DFT results

diamond cubic Si in Fd-3m, Au on Si's site next to C on Si's site, charge 0, Cs but nearly C3v symmetry, local vibrational mode: the 2nd highest of 2 by PBEsol at r2SCAN's lattice -> vibrational wavenumber in the harmonic approximation using a cell with 64 sites and a single k point 632 cm^-1
α-cristobalite SiO2(101) with 4.9 single silanols per nm², band of the rock of CH3 bonded to N (mixed with the antisymmetric N-C stretch of CH3 bonded to N; the 4th highest in wavenumber of 4 such; one mode per cell) at the reacting site after the step O-H* + SiMe2(NMe2)2 → O-SiMe2(NMe2)* + HNMe2, 1.6 nm² cell by GGA-PBEsol (remark: such values missed their lab check in r2SCAN+rVV10; the product may have lower forms) -> ω_harm 1034 cm^-1
hydroxylated m-HfO2(001) with 7.6 bridging OH/nm², loss peak (mostly the bend of OH bonded to two Hf) in the infrared difference spectrum (after less before, reacting groups only, field normal to the surface, 20 cm-1 line width) of the step O-H* + SiMe3(NMe2) → O-SiMe3* + HNMe2, 1.1 nm² cell by r2SCAN+rVV10 (remark: such values missed their lab check in r2SCAN+rVV10; the product may have lower forms) -> ω_harm 1108 cm^-1
(0001) face of beta-Si3N4 carrying 6.0 NH2 sites and 6.0 NH sites per nm², band of the bend of NH bonded to two Si (the lower in wavenumber of 2 such; one mode per cell) at the reacting site before the step N-H* + SiMe3Cl → N-SiMe2Cl* + CH4, 1.5 nm² cell by r2SCAN+rVV10 (remark: such values missed their lab check in r2SCAN+rVV10; less sure, as it couples to atoms that were held) -> ω_harm 772 cm^-1